Simulation summary

With r2SCAN+rVV10 on rescaled rev-vdW-DF2 geometries, we obtain for inward migration of N at the PtSi(011) surface with Si termination (axes b < a < c, 1.3 N atoms/nm², from its most stable site up to 2.37 Å deep to that 2.37 to 4.73 Å deep) (remark: not checked against measurements; a whole plane shifted sideways, so it may depend on the slab's size) an effective barrier for the overall process, ZPE not included of 1.46 eV.
With ωB97M-V//r2SCAN+rVV10, we obtain for the reaction O-Ti(NMe2)3* + H2O → O-Ti(NMe2)2(OH)* + HNMe2 (co-reactant's ligand exchange; following O-H* + Ti(NMe2)4 → O-Ti(NMe2)3* + HNMe2; the grafted Ti is bonded to two O and one OH of the surface) on a-Ta₂O₅ surface, OH coverage 4.7 nm⁻² (surface cell area 1.27 nm²) (remark: r2SCAN+rVV10 missed its lab check on barriers; a barrierless path may exist; a higher saddle may lie on the way; a lower path may exist; one patch of a glass that a learned potential made; other bonds change too; the path ends above the lowest product, and the step's own rise may be far lower) an energetic span of the reaction path, desorption included (largest rise from any state to a later one) of 0.69 eV.